First-principles data

[r2SCAN with HSE06 band edges] Ti3Pt5 in contact with ZnO(0001) (remark: this method failed its lab check): Schottky barrier height for electrons = -0.66 eV, Schottky barrier height for holes = 3.15 eV
[r2SCAN with HSE06 band edges] NiSi2 in contact with O-terminated diamond(110) (remark: this method failed its lab check): Schottky barrier height for electrons = 3.20 eV, Schottky barrier height for holes = 2.10 eV
[r2SCAN+rVV10 with HSE06 band edges] Fm-3m YSb(100) on F-43m LiZnN(100) (remark: this method failed a lab check: a barrier's change between two metals on one substrate): Schottky barrier height for electrons = 1.15 eV, Schottky barrier height for holes = 0.75 eV
[r2SCAN+rVV10 with HSE06 band edges] arsenene monolayer/NbSe2 (remark: this method failed a lab check: a barrier's change between two contacts, against spectra): Schottky barrier height for electrons = 1.648 eV, Schottky barrier height for holes = 0.457 eV
[r2SCAN+rVV10 with HSE06 band edges] AlTi4N3(0001) contact to YScO3(100) (remark: this method failed a lab check: a barrier's change between two metals on one substrate): Schottky barrier height for electrons = 1.68 eV, Schottky barrier height for holes = 4.63 eV
[r2SCAN with HSE06 band edges] YSi in contact with ZnO(10-10) (remark: this method failed its lab check): Schottky barrier height for electrons = -0.51 eV, Schottky barrier height for holes = 3.00 eV
[r2SCAN+rVV10 with HSE06 band edges] TiSi2(010) [Fddd] contact to InGaZnO4(11-20) (remark: this method failed a lab check: a barrier's change between two metals on one substrate): Schottky barrier height for electrons = 0.01 eV, Schottky barrier height for holes = 2.97 eV
[r2SCAN+rVV10 with HSE06 band edges] Cu3Ge(001) contact to Ge(100) (remark: this method failed a lab check: a barrier's change between two metals on one substrate): Schottky barrier height for electrons = 0.66 eV, Schottky barrier height for holes = 0.01 eV
[r2SCAN with HSE06 band edges] Os in contact with O-terminated diamond(001) (remark: this method failed its lab check): Schottky barrier height for electrons = 3.24 eV, Schottky barrier height for holes = 2.06 eV
[r2SCAN+rVV10 with HSE06 band edges] In(101) contact to Cu2O(111) (remark: this method failed a lab check: a barrier's change between two metals on one substrate): Schottky barrier height for electrons = 0.58 eV, Schottky barrier height for holes = 1.38 eV
[r2SCAN+rVV10 with HSE06 band edges] Fm-3m YSb(100) on Fddd RuAl2(111) (remark: this method failed a lab check: a barrier's change between two metals on one substrate): Schottky barrier height for electrons = 0.87 eV, Schottky barrier height for holes = -0.28 eV
[r2SCAN+rVV10 with HSE06 band edges] MnPd(001) contact to AgLaOS(001) (remark: this method failed a lab check: a barrier's change between two metals on one substrate): Schottky barrier height for electrons = 1.36 eV, Schottky barrier height for holes = 1.04 eV
[r2SCAN+rVV10 with HSE06 band edges] Cu3Au(110) contact to CsAuCl3(112) (remark: this method failed a lab check: a barrier's change between two metals on one substrate): Schottky barrier height for electrons = 0.06 eV, Schottky barrier height for holes = 0.78 eV
[r2SCAN+rVV10 with HSE06 band edges] Ti(10-11) contact to hexagonal MoS2(0001) (remark: this method failed a lab check: a barrier's change between two metals on one substrate): Schottky barrier height for electrons = 0.71 eV, Schottky barrier height for holes = 0.73 eV; vs observed: Ti on MoS2: Schottky barrier for electrons 50 meV, or 0.05 eV
[r2SCAN with HSE06 band edges] PdGa in contact with O-terminated diamond(111) (remark: this method failed its lab check): Schottky barrier height for electrons = 4.23 eV, Schottky barrier height for holes = 1.06 eV
[r2SCAN with hybrid band edges] a-Hf0.9Al0.1O1.95/GaN (remark: a learned potential made the glass; this method failed a lab check: barrier for electrons): conduction band discontinuity (Hf0.9Al0.1O1.95 relative to GaN) = 1.866 eV
[r2SCAN+rVV10 with HSE06 band edges] Cr(110)/tetragonal zirconia-type HfO2(101) stack: Schottky barrier height for electrons = 2.00 eV
[r2SCAN+rVV10 with HSE06 band edges] LuMg(100) contact to GeAsSe(001) (remark: this method failed a lab check: a barrier's change between two metals on one substrate): Schottky barrier height for electrons = 1.45 eV, Schottky barrier height for holes = 0.83 eV
[r2SCAN+rVV10 with HSE06 band edges] AuZn(100) contact to monoclinic HfZrO4(001) [ferroelectric hafnia (100)] (remark: this method failed a lab check: a barrier's change between two metals on one substrate): Schottky barrier height for electrons = 0.99 eV, Schottky barrier height for holes = 4.73 eV
[r2SCAN+rVV10 with HSE06 band edges] Os(0001)/LiAlO2(100) stack: Schottky barrier height for electrons = 2.78 eV
[r2SCAN+rVV10 with HSE06 band edges] Zn(0001) on YTaO4(−111) (M′-fergusonite structure): Schottky barrier height for electrons = 1.59 eV
[r2SCAN+rVV10 with HSE06 band edges] V5Si3(110) contact to Li2Se(110) (remark: this method failed a lab check: a barrier's change between two metals on one substrate): Schottky barrier height for electrons = 0.56 eV, Schottky barrier height for holes = 3.12 eV
[r2SCAN with HSE06 band edges] Au on AlGaAs2(110) (remark: this method failed a lab check: a barrier's change between two contacts on one III–V crystal; this method failed a lab check: a barrier's change between two nitrides or other such compounds on Si or Ge): Schottky barrier height for electrons = 1.13 eV, Schottky barrier height for holes = 0.60 eV
[r2SCAN with HSE06 band edges] Nb5Si3 in contact with ZnO(0001) (remark: this method failed its lab check): Schottky barrier height for electrons = -0.77 eV, Schottky barrier height for holes = 3.27 eV